First-principles data

Formula & System & Method & Remark & Result \\
\hline
Mn at the Σ13 (510)[001] STGB in fcc Cu & 0.98 nm² per solute atom & RPBE & only its sign in r2SCAN was checked against measurements & Rice-Wang change in the work of separation per solute atom (negative if embrittling) (solute left where the cleavage finds it) 0.46 eV \\
monoclinic ZrO$_2$($\bar{1}$11), hydroxylated (4.5 bridging OH per nm²) & reaction O-[C3H9Si]* + Ru(EtCp)2 → O-Ru(EtCp)* + [C3H9Si]EtCp (Ru(EtCp)2 = bis(ethylcyclopentadienyl)ruthenium) at a full inhibitor layer of (dimethylamino)trimethylsilane (bound by SiMe3(NMe2) + H* → SiC3H9* + C2H7N; 3.0 per nm²), 1.33 nm² periodic slab, gas held at 10 Pa & transition-state theory on optB88-vdW//r2SCAN+rVV10 & not checked against measurements; from a constrained structure, not a true saddle; with estimated vibrations & log10 of the rate constant of the reaction from the adsorbed state in s⁻¹ (250 °C) -46.4 \\
first transition state in the aqueous cleavage of the Si-O bond of Si(OH)3-OSn(OH)3 (a cluster model of a silicate of Sn) by water (helped by H3PO4) & 3 further explicit waters, etchant at 1 mol/L, associative path; at this point: Si-O forms & B3LYP-D4/C-PCM & - & Si-O distance (bond to the leaving group) 1.632 Å; magnitude of the imaginary frequency 97 cm-1; Si-O distance (forming bond) 2.212 Å; angle between the forming bond and the bond to the leaving group 83 degrees \\
gas-phase reaction Bi(iPr)3 → Bi(iPr)2 + iPr & - & a collision-limit estimate on ωB97M-V//PBE0-D3(BJ) & not checked against measurements & log10 of an upper bound on the high-pressure rate constant in s⁻¹ (200 °C) 0.0; log10 of an upper bound on the high-pressure rate constant in s⁻¹ (300 °C) 3.6; log10 of an upper bound on the high-pressure rate constant in s⁻¹ (400 °C) 6.0 \\
melt-quenched amorphous InGaZnO$_4$ (quench rate 270 K/ps) & O atom (of a hydroxyl; neighbours Ga at 1.87 Å (which has 4 O), In at 2.26 Å (6 O); H at 0.983 Å; 0.98 Å from the defect) at interstitial H (charge +1; as a hydroxyl; nearest metals Ga at 2.4 Å, Ga at 2.6 Å, In at 2.7 Å, In at 2.8 Å and Ga at 2.9 Å), 1 eV smearing, energy calibration from the experimental ZnO peak position & r2SCAN with a full core hole & such values missed their lab check; a learned potential made the glass & onset of the O K-edge absorption (where the cross-section reaches 0.25 Mb) 533.68 eV; centroid of the O K-edge absorption (over 528 to 548 eV) 539.45 eV; peak energy of the O K-edge absorption (1st of 2 peaks) 535.1 eV; peak energy of the O K-edge absorption (2nd of 2 peaks) 538.0 eV \\
Si$_2$H$_6$* -> SiH$_3$SiH$_2$* + H* on IrSi(011) with Si termination, in the b < a < c setting & - & RPBE//rev-vdW-DF2 & not checked against measurements; an adsorbate has partly split & reaction energy (each species adsorbed separately) -1.81 eV \\
gaseous TeCl(SMe)⁺ & doublet, cation of: chloro(methanethiolato)tellurium & ωB97X-D3(BJ) & - & Hirshfeld charge on the Te atom 0.63 e; Hirshfeld charge on the Cl atom 0.05 e; Hirshfeld charge on the methanethiolato ligand 0.32 e; Hirshfeld spin population on the Te atom 0.58; Hirshfeld spin population on the Cl atom 0.08; Hirshfeld spin population on the methanethiolato ligand 0.34 \\
amorphous HfO$_2$ with 6.7 OH/nm² & bis(ethylcyclopentadienyl)ruthenium adsorbed on a full inhibitor layer of butylphosphonic acid (bound by BuPO3H2 + OH* → PC4H10O3* + H2O; 3.3 per nm²), less one molecule per cell,, 1.19 nm² supercell & optB88-vdW//r2SCAN+rVV10 & not checked against measurements; one patch of a glass that a learned potential made & molecular adsorption energy (negative if bound) -1.54 eV \\